First-principles data

crystal & case & method & remark & result \\
\hline
dissociation of adsorbed CH₃N(CH₃)CH₂CHNCH₃ into CH₃N(CH₃)CH₂CHNCH₂* and H* on Al-terminated NiAl(100) & - & harmonic transition-state theory on r²SCAN+rVV10//rev-vdW-DF2 & the same calculation in rev-vdW-DF2 missed its lab check on barriers & log10 of the forward rate coefficient in s⁻¹ at 200 °C 6.8; log10 of the forward rate coefficient in s⁻¹ at 300 °C 7.9; log10 of the forward rate coefficient in s⁻¹ at 400 °C 8.6; log₁₀(k_−1/s⁻¹), reverse step, per site with θ = 1 for each reacting adsorbate, T = 300 °C 6.8; log10 of the reactive sticking coefficient at 300 °C 0.0 \\
clean (111) surface of iridium & W atom (bonded to 6 Cl, and to Ir of the surface) of intact adsorbed WCl6, adsorbed at an areal density of 0.98/nm² & RPBE ΔSCF on r²SCAN+rVV10 geometries & not checked against measurements; at best metastable, as a reacted form is lower; less sure for a transition metal in a compound & XPS chemical shift of W 4f7/2 vs. W bonded to 6 Cl in WCl₆(g) (adsorbate-free surface work function added) -4.29 eV \\
amorphous In-Ga mixed oxide with a molar In-to-Ga ratio of 1:2 & O atom (bonded to 1 In and 3 Ga; 3.92 Å from the defect) at an O vacancy (charge +2; the missing O was bonded to 1 In and 2 Ga; nearest metals Ga at 1.7 Å, Ga at 2.0 Å, In at 2.5 Å, Ga at 3.0 Å and Ga at 3.0 Å) & r2SCAN meta-GGA & such values missed their lab check; a learned potential made the glass & ¹⁷O QCC (C_Q) -1.78 MHz; ηQ 0.69 \\
H₂ adsorbed on a bare In₀.₅Ga₀.₅As(110) slab & non-dissociative adsorption, θ = 0.69 nm⁻² & rev-vdW-DF2//r²SCAN+rVV10 & the same calculation in r2SCAN+rVV10 missed its lab check; the alloy is an ordered stand-in & adsorption energy (negative if bound) -0.06 eV \\
perovskite BaTiO₃ with 2 Er substituting for Ti and 1 O vacancy per 8 formula units & lowest-energy config. found, stress = 0, SG P1, pseudocubic a ≤ b ≤ c & r²SCAN+rVV10 & this method missed its lab check & soft TO mode frequency for E ∥ a 170 1/cm; wavenumber of the soft transverse optical phonon polarised along b 169 1/cm; soft-mode frequency along the c axis 164 1/cm; ratio of the soft-mode dielectric strength to the ionic permittivity along a 0.23; relative contribution of the soft mode to the lattice dielectric constant along b 0.27; relative weight of the soft mode in the phonon part of the permittivity (E ∥ c) 0.10 \\
clean (0001) surface of titanium & surface Ti atom (bonded to 2 H and 9 Ti, and to 2 C and Si of the adsorbate; 0.5 Å above the adsorbate-free surface's top heavy atom) beside reacted SiMe3Cl (split into C3H7Si (on Ti), 2 × H (on Ti) and Cl (on Ti)), adsorbed at an areal density of 0.84/nm² & r²SCAN+rVV10 & other products may be lower & minimum bond distance r_min(Ti–H) 1.96 Å; Ti-H bond length (max) 1.97 Å; min. Ti-Ti bond distance 2.78 Å; largest bond length d(Ti–Ti) 3.15 Å; shortest Ti(surface)–C(adsorbate) bond length 2.29 Å; max. Ti-C bond length (substrate-adsorbate) 2.31 Å \\
β-Si3N4(0001) with 6.0 NH2 and 6.0 NH per nm² & band of the C-C stretch of C bonded to three C and Ru (mixed with the antisymmetric deformation of CH3 bonded to C; one mode per cell) at the reacting site after the step Ru(dmbd)(CO)3 → Ru(dmbd)(CO)2* + CO (dmbd = 2,3-dimethylbutadiene), 1.5 nm² cell & r²SCAN+rVV10 & the product may have lower forms & average interatomic distance in the bonds that stretch 1.417 Å; Cartesian interatomic force constant along the bond 29.2 eV/Å²; relative contribution of the named vibration to the band 33 % \\
reaction ZrCp2Cl* → ZrCp2* + Cl* on Al-terminated D023-ZrAl3(110) & - & r²SCAN+rVV10//rev-vdW-DF2 & this method puts whole depositions too far uphill & ΔEr (each adsorbed species calculated separately) 0.05 eV \\